| crystal | case | functional | remark | result |
|---|---|---|---|---|
| cleavage of the Si–Si bond in the Si cluster model Si(OH)3-SiH2OH by HF in water | 3 added explicit waters, c(etchant) = 1 mol/L, along the associative path | ωB97M-V/SMD//B3LYP-D4 | this method missed its lab check | ΔG of the reactant complex vs. separated reactants (25 °C) 17.3 kJ/mol; ΔG at 25 °C from the separated reactants to the first transition state (Si–F bond formation with hydrogen transfer) 51.5 kJ/mol; ΔG for forming the first intermediate, an adduct, from the separate reactants at 25 °C 32.0 kJ/mol; free energy of the second transition state (Si–Si bond breaking) with respect to the isolated reactants at 25 °C 78.8 kJ/mol; relative Gibbs energy ΔG of INT2 (bond cleaved, incoming group bound to the central atom, 25 °C, separated reactants as zero) 41.8 kJ/mol; ΔG‡ of TS3 (step with 2 H transfers) with respect to the separated reactants at 25 °C 55.2 kJ/mol |
| breaking of the Si-O bond in a cluster model of SiO2, SiF3-OSiH3, on reaction with NH3 in the aqueous phase | 3 added explicit waters, c(etchant) = 1 mol/L, along the associative path | LC-ωPBE-D3(BJ)/SMD//B3LYP-D4 | this method missed its lab check | ΔG of the reactant complex vs. separated reactants (25 °C) 33.7 kJ/mol; ΔG for forming the first intermediate, an adduct, from the separate reactants at 25 °C 7.7 kJ/mol; relative free energy of TS2 at 25 °C (Si-N bond formation, separated reactants taken as zero) 36.6 kJ/mol; G(INT2, adduct) − G(separated reactants) at 25 °C -15.5 kJ/mol; ΔG‡ of TS3 (step with 2 H transfers) with respect to the separated reactants at 25 °C 10.2 kJ/mol; G_rel of the 3rd intermediate (adduct, T = 25 °C, zero at isolated reactants) 3.4 kJ/mol |
| aqueous oxidation of the Si-Si bond of Si(AsH2)(SiH3)(OH)-SiH3 (a cluster model of silicon with arsenic) by HO2⁻ | 3 additional explicit water molecules, 1 M etchant, stepwise oxidation | ωB97M-V/C-PCM//B3LYP-D4 | this method missed its lab check | ΔG of the reactant complex vs. separated reactants (25 °C) -16.4 kJ/mol; first transition-state free energy referenced to the reactants at infinite separation (silicon–oxygen bond formation, 25 °C) 11.1 kJ/mol; Gibbs free energy of the intermediate (adduct) relative to the separated reactants at 25 °C -22.1 kJ/mol; G(TS2) − G(separated reactants) for Si–O bond making, Si–Si and O–O bond breaking and H transfer at 25 °C 6.2 kJ/mol; Gibbs free energy of the product complex relative to the separated reactants at 25 °C -545.7 kJ/mol |
| the aqueous cleavage of the Si-O bond of Si(OSiH3)2Cl-OSiH3 (a cluster model of SiO2) by H3PO4 | 3 further explicit waters, etchant at 1 mol/L, associative path | PBE0-D3(BJ)/SMD//B3LYP-D4 | this method missed its lab check | ΔG of the reactant complex vs. separated reactants (25 °C) 33.1 kJ/mol; first transition-state free energy referenced to the reactants at infinite separation (silicon–oxygen bond formation, 25 °C) 56.2 kJ/mol; Gibbs free energy of the intermediate (adduct) relative to the separated reactants at 25 °C 44.5 kJ/mol; ΔG‡ of the second TS (Si–O scission with H transfer, 25 °C) measured from the separated reactants 71.5 kJ/mol; Gibbs free energy of the product complex relative to the separated reactants at 25 °C 40.5 kJ/mol |
| aqueous SiCl(OH)2-Cl + HF reaction (Si-Cl cleavage) | 3 added explicit waters, c(etchant) = 1 mol/L, along the associative path | r2SCAN-D4/SMD//B3LYP-D4 | this method missed its lab check | ΔG of the reactant complex vs. separated reactants (25 °C) 9.2 kJ/mol; G(TS1) − ΣG(isolated reactants) at 25 °C (Si–F bond formation and 2 H transfers) 41.2 kJ/mol; Gibbs free energy of the intermediate (adduct) relative to the separated reactants at 25 °C -7.8 kJ/mol; Gibbs free energy of TS2 (Si–Cl bond cleavage) relative to the separated reactants at 25 °C -4.9 kJ/mol; Gibbs free energy of the product complex relative to the separated reactants at 25 °C -43.7 kJ/mol |
| the aqueous oxidation of the Ge-H bond of GeH2(SiH3)-H (a cluster model of SiGe) by peracetic acid | 3 further explicit waters, etchant at 1 mol/L, one-step oxidation | ωB97M-V/C-PCM//B3LYP-D4 | this method missed its lab check | ΔG of the reactant complex vs. separated reactants (25 °C) 36.9 kJ/mol; Gibbs free energy of the product complex relative to the separated reactants at 25 °C -327.5 kJ/mol |
| the aqueous cleavage of the Si-N bond of Si(NH2)2F-NHSiH3 (a cluster model of silicon nitride) by F⁻ | 6 further explicit waters, etchant at 1 mol/L, associative path | LC-ωPBE-D3(BJ)/SMD//B3LYP-D4 | this method missed its lab check | ΔG of the reactant complex vs. separated reactants (25 °C) 9.8 kJ/mol; first transition-state free energy referenced to the reactants at infinite separation (silicon–oxygen bond formation, 25 °C) 41.6 kJ/mol; ΔG for forming the first intermediate, an adduct, from the separate reactants at 25 °C 33.3 kJ/mol; TS2 free energy vs. free reactants (2 H transfers, 25 °C) 47.1 kJ/mol; G(INT2, adduct) − G(separated reactants) at 25 °C 39.7 kJ/mol; relative Gibbs energy of the third transition state (hydrogen transfer, 25 °C, separated reactants = 0) 42.5 kJ/mol |
| aqueous-phase scission of the indium–arsenic bond in In(OH)2(H2O)-AsH2 (a molecular model for InAs) by the HF2⁻ ion | 3 extra explicit H2O, [etchant] = 1 M, incoming ligand coordinates to the metal first | LC-ωPBE-D3(BJ)/SMD//B3LYP-D4 | this method missed its lab check; includes the metal's uptake of water; the metal may hold too few waters | ΔG of the reactant complex vs. separated reactants (25 °C) -11.0 kJ/mol; first transition-state free energy referenced to the reactants at infinite separation (indium–fluorine bond formation, 25 °C) 10.7 kJ/mol; relative Gibbs energy of intermediate 1 (bond intact, new group other than H2O on the metal center, 25 °C, separated reactants = 0) -14.2 kJ/mol; G_rel of the 2nd TS (H transfer, 25 °C, reference: reactants at infinite separation) 49.4 kJ/mol; Gibbs free energy change at 25 °C from the separated reactants to the second intermediate, with the bond intact and a new non-water ligand on the metal center 14.6 kJ/mol; ΔG(TS3, In–F formation) vs. separated reactants at 25 °C 40.9 kJ/mol |
| aqueous reaction between HF and Si(OH)3-CH2SiH3 (a cluster analogue of SiC or SiCO) that breaks the Si–C linkage | reactants plus 2 explicit H2O, etchant conc. 1 M, dissociative mechanism | DLPNO-CCSD(T)/CBS//B3LYP-D4 plus ωB97M-V/SMD solvation | this method missed its lab check | ΔG of the reactant complex vs. separated reactants (25 °C) 25.5 kJ/mol; Gibbs energy of the first transition state relative to the separated reactants (Si-C breaks and 2 H transfers, 25 °C) 170.5 kJ/mol; intermediate-state free energy ΔG measured from the separate reactants at 25 °C (bond ruptured, nothing bound in its place) 130.2 kJ/mol; free energy of the second transition state (Si-F bond formation with 2 hydrogen transfers) with respect to the isolated reactants at 25 °C 151.4 kJ/mol; Gibbs free energy of the product complex relative to the separated reactants at 25 °C -86.5 kJ/mol |
| Si-O bond-breaking step in wet etching of Ti silicate by aqueous H3PO4 (cluster model Si(OH)3-OTi(OH)3) | 3 added explicit waters, c(etchant) = 1 mol/L, along the associative path | ωB97M-V/SMD//B3LYP-D4 | this method missed its lab check; includes the metal's uptake of water; the metal may hold too few waters; forms with a further bridge, which can be much lower, were left out | ΔG of the reactant complex vs. separated reactants (25 °C) 15.7 kJ/mol; first transition-state free energy referenced to the reactants at infinite separation (silicon–oxygen bond formation, 25 °C) 63.3 kJ/mol; ΔG for forming the first intermediate, an adduct, from the separate reactants at 25 °C 51.7 kJ/mol; G_rel of the 2nd TS (H transfer, 25 °C, reference: reactants at infinite separation) 74.3 kJ/mol; G(INT2, adduct) − G(separated reactants) at 25 °C 55.5 kJ/mol; TS3 free energy vs. free reactants (H transfer with Si-O bond rupture, 25 °C) 73.1 kJ/mol |
| Si–N bond cleavage by F⁻ in the silicon nitride cluster model Si(NH2)2(OH)-NHSiH3 in aqueous solution | 3 added explicit waters, c(etchant) = 1 mol/L, along the associative path | r2SCAN-D4/SMD//B3LYP-D4 | this method missed its lab check | ΔG of the reactant complex vs. separated reactants (25 °C) 16.3 kJ/mol; first transition-state free energy referenced to the reactants at infinite separation (silicon–fluorine bond formation, 25 °C) 45.7 kJ/mol; ΔG for forming the first intermediate, an adduct, from the separate reactants at 25 °C 27.6 kJ/mol; G_rel of the 2nd TS (H transfer, 25 °C, reference: reactants at infinite separation) 54.9 kJ/mol; G(INT2, adduct) − G(separated reactants) at 25 °C 53.1 kJ/mol; TS3 free energy vs. free reactants (H transfer with Si-N bond rupture, 25 °C) 57.9 kJ/mol |
| hydrolytic cleavage by liquid water of the Si–N bond in Si(OSiH3)2(NH2)-NHSiH3 (a molecular model of SiO_xN_y) | 3 additional explicit water molecules, pure water, associative mechanism | PBE0-D3(BJ)/SMD//B3LYP-D4 | this method missed its lab check | ΔG of the reactant complex vs. separated reactants (25 °C) 11.3 kJ/mol; G(TS1) − ΣG(isolated reactants) at 25 °C (Si–O bond formation and 3 H transfers) 77.4 kJ/mol; ΔG for forming the first intermediate, an adduct, from the separate reactants at 25 °C -4.2 kJ/mol; TS2 free energy vs. free reactants (2 H transfers, 25 °C) 39.6 kJ/mol; G(INT2, adduct) − G(separated reactants) at 25 °C 14.9 kJ/mol; Gibbs free energy of the product complex relative to the separated reactants at 25 °C -31.6 kJ/mol |
| breaking of the Si-O bond in a cluster model of SiO2, Si(OH)2F-OSiH3, on reaction with HF in the aqueous phase | 3 added explicit waters, c(etchant) = 1 mol/L, along the associative path | r2SCAN-D4/SMD//B3LYP-D4 | this method missed its lab check | ΔG of the reactant complex vs. separated reactants (25 °C) 10.1 kJ/mol; G(TS1) − ΣG(isolated reactants) at 25 °C (Si–F bond formation and 2 H transfers) 34.1 kJ/mol; ΔG for forming the first intermediate, an adduct, from the separate reactants at 25 °C 18.5 kJ/mol; G(INT2, adduct) − G(separated reactants) at 25 °C 30.8 kJ/mol; ΔG(TS3, Si–O cleavage) vs. separated reactants at 25 °C 37.7 kJ/mol; Gibbs free energy of the product complex relative to the separated reactants at 25 °C 8.8 kJ/mol |
| H2PO4⁻-induced Ge–O bond breaking in the oxidized-SiGe model compound Ge(OH)3-OSiH3 in water | 3 added explicit waters, c(etchant) = 1 mol/L, along the associative path | r2SCAN-D4/SMD//B3LYP-D4 | this method missed its lab check | ΔG of the reactant complex vs. separated reactants (25 °C) -2.6 kJ/mol; first transition-state free energy referenced to the reactants at infinite separation (germanium–oxygen bond formation, 25 °C) 18.6 kJ/mol; Gibbs free energy of the intermediate (adduct) relative to the separated reactants at 25 °C 2.4 kJ/mol; ΔG‡ of the second TS (Ge–O scission with H transfer, 25 °C) measured from the separated reactants 20.0 kJ/mol; Gibbs free energy of the product complex relative to the separated reactants at 25 °C 4.7 kJ/mol |
| Ge-O bond breaking by HF(aq) in a cluster model of germanium (GeH(GeH3)2-OH) | 3 added explicit waters, c(etchant) = 1 mol/L, along the associative path | ωB97M-V/SMD//B3LYP-D4 | this method missed its lab check | ΔG of the reactant complex vs. separated reactants (25 °C) 15.5 kJ/mol; G(TS1) − ΣG(isolated reactants) at 25 °C (Ge–F bond formation and 4 H transfers) 65.6 kJ/mol; Gibbs free energy of the intermediate (adduct) relative to the separated reactants at 25 °C 5.9 kJ/mol; Gibbs free energy of the product complex relative to the separated reactants at 25 °C 10.0 kJ/mol |
| Ge-Si bond oxidation in an aqueous medium with HO2⁻ as the oxidant (SiGe represented by a GeH2(SiH3)-SiH3 cluster) | 1 further explicit water, etchant at 1 mol/L, multistep oxidation | ωB97M-V/C-PCM//B3LYP-D4 | this method missed its lab check; with so few waters the separated reactants lie too high, so the etchant seems too reactive | ΔG of the reactant complex vs. separated reactants (25 °C) 33.8 kJ/mol; first transition-state free energy referenced to the reactants at infinite separation (silicon–oxygen bond formation, 25 °C) 31.0 kJ/mol; G(intermediate) − G(separated reactants) with the bond still intact at 25 °C -21.2 kJ/mol; Gibbs energy of the second transition state relative to the separated reactants (Ge-O forms, Ge-Si breaks and O-O breaks, 25 °C) 14.3 kJ/mol; Gibbs free energy of the product complex relative to the separated reactants at 25 °C -427.0 kJ/mol |